DFT results

| compound | symmetry | functional | result |
|---|---|---|---|
| monoclinic AlGaInN3 | #4 | PBEsol | average distance from In to its 4 nearest neighbors 2.161 Å |
| AlInGaAs3 | Cc | PBEsol | average distance from In to its 4 nearest neighbors 2.619 Å; average distance from Al to its 4 nearest neighbors 2.463 Å |
| monoclinic In2O3 (diindium trioxide) | #12 | PBE | average distance from In to its 4 nearest neighbors 2.150 Å |
| Al2InGa3As6 | Cm | r2SCAN | average distance from In to its 4 nearest neighbors 2.591 Å; average distance from Al to its 4 nearest neighbors 2.456 Å |
| orthorhombic Al4GaInP6 | #21 | PBEsol | average distance from In to its 4 nearest neighbors 2.514 Å |
| InAlSe3 | Cc | PBEsol | average distance from In to its 4 nearest neighbors 2.610 Å |
| In4GaP2Sb3 | Cm | r2SCAN | average distance from In to its 4 nearest neighbors 2.722 Å; average distance from Ga to its 4 nearest neighbors 2.583 Å |
| monoclinic AlInS3 | #8 | PBEsol | average distance from In to its 4 nearest neighbors 2.503 Å |
| monoclinic AlInO3 | #12 | LDA | average distance from In to its 4 nearest neighbors 2.081 Å |
| monoclinic AlIn4P2As3 | #8 | r2SCAN | average distance from In to its 4 nearest neighbors 2.603 Å |
| AlIn2GaN4 | Cm | PBE | average distance from In to its 4 nearest neighbors 2.155 Å; average distance from Al to its 4 nearest neighbors 1.951 Å |
| Al5InP4As2 | Cm | PBE | average distance from In to its 4 nearest neighbors 2.554 Å; average distance from Al to its 4 nearest neighbors 2.430 Å |
| monoclinic InAl7P6As2 | #5 | PBE | average distance from In to its 4 nearest neighbors 2.552 Å; average distance from Al to its 4 nearest neighbors 2.415 Å |